{"compound": "SiH3SiH2 adsorbed on Si-terminated TaSi2(10-12) precovered with 3.9 N(CH3)2 per nm²", "system": "1.53 nm² cell", "method": "rev-vdW-DF2", "remark": "the surface itself rearranges; an adsorbed state may be short-lived", "shortest Si(adsorbate)–Si(surface) bond length [Å]": 2.51, "minimum adsorbate–surface Si–Ta distance [Å]": 2.61, "minimum adsorbate–surface H–Ta distance [Å]": 1.88, "r_max(Si–H), adsorbate-internal bonds [Å]": 1.70, "Si–Si bond distance in the adsorbate [Å]": 2.36}